Simulation summary

| Crystal | Symmetry | Theory | Result |
|---|---|---|---|
| K2Y2PaSe6 | C2/m | r²SCAN+rVV10 | me* (8° from [100]) 1.6 m_e; effective mass of electrons along the crystallographic b axis 1.8 m_e; me* at 8° from the ab-plane normal 2.3 m_e |
| KLiNpSe3 | P21/m | r²SCAN+rVV10 | effective mass of electrons along the crystallographic b axis 5.5 m_e |
| C10H13NO | P21 | r²SCAN+rVV10 | electron effective mass me* along the a direction 2.9 m_e; effective mass of electrons along the crystallographic b axis 7.9 m_e |
| Tl3BiCl6 | P42/m | r²SCAN+rVV10 | electron mass m* in the basal (ab) plane 0.75 m_e; electron effective mass along c 0.35 m_e |
| KTi2Br6 | C2/m | r²SCAN+U+rVV10 | effective mass of electrons along the crystallographic b axis 2.6 m_e; electron effective mass me* along the a direction 2.9 m_e |
| TlMnGe2Cl8 | P-1 | r²SCAN+U+rVV10 | me* (9° from [100]) 23 m_e; electron effective mass me* at 5° to [111] 34 m_e |
| TlCu2HfBr8 | P-1 | r²SCAN+rVV10 | effective mass of electrons at an angle of 3° to the crystallographic b axis 1.8 m_e; electron effective mass me* at 13° to [10−1] 8.1 m_e; electron effective mass me* at 25° to [1−11] 21 m_e |
| KLiSr2Cl6 | R3 | r²SCAN+rVV10 | electron mass m* in the basal (ab) plane 0.46 m_e; electron effective mass along c 0.48 m_e |
| PbCoPuO6 | P-31c | r²SCAN+U | electron mass m* in the basal (ab) plane 9.1 m_e |
| Ba2VS3F2 | Pnma | r²SCAN | electron effective mass me* along the a direction 4.2 m_e; electron effective mass along c 12 m_e |
| K2Sc2NpS6 | C2/m | r²SCAN+rVV10 | electron effective mass me* along the a direction 2.5 m_e; effective mass of electrons along the crystallographic b axis 3.6 m_e |
| K2HgCl4·H2O | Pbam | r²SCAN | effective mass of electrons along the crystallographic b axis 0.59 m_e; electron effective mass along c 0.65 m_e; electron effective mass me* along the a direction 0.87 m_e |
| NaAlSiS4 | Cmcm | r²SCAN | electron effective mass along c 0.17 m_e; electron effective mass me* along the a direction 1.3 m_e; effective mass of electrons along the crystallographic b axis 1.5 m_e |
| RaCeN2 | P63/mmc | r²SCAN | electron mass m* in the basal (ab) plane 0.66 m_e; electron effective mass along c 0.71 m_e |
| NaSr2PuO6 | P21/c | r²SCAN | effective mass of electrons along the crystallographic b axis 16 m_e; me* at 8° from the ab-plane normal 19 m_e; me* (8° from [100]) 25 m_e |
| Rb4RuO4 | I4/m | r²SCAN | electron mass m* in the basal (ab) plane 27 m_e |
| Cs3ScPu2Te6 | C2/m | r²SCAN+rVV10 | electron effective mass me* along the a direction 7.1 m_e |
| Rb2KUS4 | P2/m | r²SCAN+rVV10 | effective mass of electrons along the crystallographic b axis 8.1 m_e; electron effective mass me* at 2° to [101] 44 m_e |
| Ba3Ga2As4 | C2/c | r²SCAN+rVV10 | effective mass of electrons along the crystallographic b axis 0.29 m_e; effective mass of electrons along the ab-plane normal 0.45 m_e; electron effective mass me* along the a direction 2.1 m_e |
| HgAu2Se2 | C2/m | r²SCAN+rVV10 | me* (19° from [100]) 0.18 m_e; effective mass of electrons along the crystallographic b axis 1.2 m_e; me* at 19° from the ab-plane normal 1.5 m_e |
| Pb4O(PO4)2 | P21/c | r²SCAN | effective mass of electrons along the crystallographic b axis 0.73 m_e; conduction-band effective mass 7° off the bc-plane normal 0.82 m_e; electron effective mass in a direction tilted 7 degrees from the c axis 2.9 m_e |
| ordered In0.5Al0.5N | Pna21 | r²SCAN | electron effective mass along c 0.21 m_e; effective mass of electrons along the crystallographic b axis 0.22 m_e; electron effective mass me* along the a direction 0.24 m_e |
| NaYZnSe3 | P21/m | r²SCAN+rVV10 | effective mass of electrons along the crystallographic b axis 0.31 m_e; electron effective mass me* along the a direction 0.51 m_e; effective mass of electrons along the ab-plane normal 13 m_e |
| AgSbAsO6 | C2/c | r²SCAN | conduction-band effective mass 12° off the bc-plane normal 1.6 m_e; effective mass of electrons along the crystallographic b axis 3.8 m_e; electron effective mass in a direction tilted 12 degrees from the c axis 8.2 m_e |